Calculated properties

Calculations on triclinic hilgardite (Ca$_2$B$_5$O$_9$Cl·H$_2$O) (space group P1) with r²SCAN yield a stiffness coefficient c$_{24}$ of -10.1 GPa, a stiffness coefficient c$_{25}$ of 5.1 GPa, a stiffness coefficient c$_{26}$ of -6.7 GPa, a stiffness coefficient c$_{34}$ of -2.0 GPa, a stiffness coefficient c$_{35}$ of 6.5 GPa and a stiffness coefficient c$_{36}$ of 10.2 GPa.

With r²SCAN, we obtain for InPO4·2H2O (space group P21/c) a stiffness coefficient c$_{46}$ of 0.7 GPa.